r2SCAN+rVV10 gives the (111) facet of TaW₂ (Fmmm, No. 69) a work function of 4.5 eV.
DFT (r2SCAN) predicts that Li2Se2 (P-1) has a formation energy of -1.0 eV/atom.